Calculated properties

Task: estimate the CCSD(T) with measured sublimation enthalpies result for the reaction Ru(dmpd)2(g) + 14 NH3(g) → Ru(s) + 14 HCN(g) + 25 H2(g) (dmpd: 2,4-dimethylpentadienyl).
Answer: reaction enthalpy at 298 K 24.31 eV

Q: What does detailed balance with unit sticking on optB88-vdW//rev-vdW-DF2 give for adsorbed SiBr3I on Si-terminated tetragonal WSi2(112) (remark: the same calculation in rev-vdW-DF2 missed its lab check on binding energies; an adsorbate has partly split)?
A: The log10 of the desorption rate constant in s⁻¹ (200 °C) is 4.0, the log10 of the desorption rate constant in s⁻¹ (300 °C) is 6.1 and the log10 of the desorption rate constant in s⁻¹ (400 °C) is 7.5.

Q: What does RPBE//rev-vdW-DF2 give for the reaction SiI2CH3* → SiICH3* + I* on Si-terminated NbSi2(10-12) (remark: not checked against measurements)?
A: The reaction energy (each species adsorbed separately) is -0.44 eV.

Q: What does HSE06 on r2SCAN geometries give for In on Si's site at the perfect 60° dislocation in cubic silicon (Si) in Fd-3m (Burgers vector 1/2⟨110⟩, line along ⟨110⟩, glide plane (111), core structure: glide set, with a 5/7 ring and its core atoms paired along the line, one defect per 15.4 Å of line) (remark: not checked against measurements)?
A: The most stable charge state (at the core, Fermi level at mid-gap) is -1 e, the most stable charge state (in the bulk, Fermi level at mid-gap) is -1 e and the transition level above the bulk valence band (0/-1, in the bulk) is 0.13 eV.

Task: estimate the r2SCAN+rVV10 result for Mn on pristine free-standing 1L h-BN (single atom) (remark: this method missed its lab check).
Answer: binding energy (at its deepest site, against the free atom, positive if bound) 0.17 eV, energy relative to the free atom (at the transition state for passing through) 6.04 eV, energy relative to bulk Mn (at its deepest site) 3.29 eV and energy relative to bulk Mn (at the transition state for passing through) 9.50 eV

Q: What does r2SCAN+rVV10 give for a vacuum-separated ZrO2 (110) slab containing 8 cation planes and constructed from the non-centrosymmetric orthorhombic structure (space group Pca2_1) (polar axis ∥ c, double-sided NH3 adsorption at 1 per 37 Å² per face) (remark: not checked against measurements; sensitive to the arrangement of H; the k-mesh can miss a band edge)?
A: The electron affinity (from the bulk band edge, mean of both faces) is 1.73 eV.

Q: What does r2SCAN ΔSCF on r2SCAN+rVV10 geometries give for a C atom (bonded to 3 H and Al, and to Ti of the surface) of intact adsorbed AlMe2Cl on TiSi2(001) (Strukturbericht C54, clean surface) (coverage = 0.64/nm2) (remark: its lab check passed, but had no case like this; the thin slab distorts; the surface is metastable, as it has a lower form; at best metastable, as a reacted form is lower)?
A: The core-level C 1s binding energy (from the Fermi level, calibrated to one measured line) is 284.15 eV.

Q: What does r²SCAN give for a Zn atom (bonded to 4 O; 3.91 Å from the defect) at interstitial H (charge +1; as a hydroxyl; nearest metals Zn at 2.3 Å, Zn at 2.4 Å, Zn at 2.4 Å, In at 2.5 Å and Ga at 3.0 Å) in amorphous In-Ga-Zn oxide (In:Ga:Zn = 4:2:3) (remark: not checked against measurements; a learned potential made the glass; without the cell's charged background, about 0.2 eV higher per unit of positive charge; with the core hole its sign may differ)?
A: The initial-state Zn 1s binding-energy shift (relative to its element's mean in the defect-free film) is 0.33 eV and the initial-state Zn 1s binding-energy shift (relative to the same atom without the defect) is 0.02 eV.

Task: estimate the PBEsol + Boltzmann transport with a constant mean free path result for SnTaS2 in P63/mmc (r2SCAN structure) (remark: the same calculation in r2SCAN missed its lab check; may not be converged; so anisotropic that a polycrystal's value can lie far from the mean).
Answer: apparent carrier density from the size of the mean Hall coefficient at 295 K 0.850 ×10²² cm⁻³ and Hall mobility at 295 K per nm of mean free path 2.92 cm²/(V s)

Q: What does RPBE on r2SCAN geometries give for a lithium atom occupying an aluminum lattice site in cubic ruthenium aluminide (RuAl) in Pm-3m (remark: not checked against measurements)?
A: The solution energy (against bulk Li and bulk Al) is 2.39 eV.

Q: What does transition-state theory on rev-vdW-DF2//r2SCAN+rVV10 give for the reaction O-H* + Hf(NMe2)4 → O-Hf(NMe2)3* + HNMe2 (Hf(NMe2)4 = tetrakis(dimethylamido)hafnium) at a full inhibitor layer of ethanol (bound by EtOH + OH* → C2H5O* + H2O; 3.4 per nm²), less one molecule per cell, on amorphous MoO3 with 4.1 OH/nm² (model of the native oxide on Mo) (10 Pa gas pressure, 1.46 nm² cell) (remark: not checked against measurements; may be too low, as electrons probably enter the slab's coarsely sampled conduction band; one patch of a glass that a learned potential made; with estimated vibrations)?
A: The Arrhenius activation energy of desorption of the gaseous product (250 °C) is 0.88 eV and the log10 of the rate constant of desorption of the gaseous product in s⁻¹ (250 °C) is 10.3.

Task: estimate the r2SCAN+rVV10 result for monoclinic (P21/c) ZrO2 with Y on 12.5% of the cation sites and Nb on 12.5% of the cation sites (stress-free, one quasi-random Zr24Y4Nb4O64 cell) (remark: not checked against measurements).
Answer: shortest edge of the pseudocubic cell 5.134 Å, middle edge of the pseudocubic cell 5.249 Å and longest edge of the pseudocubic cell 5.288 Å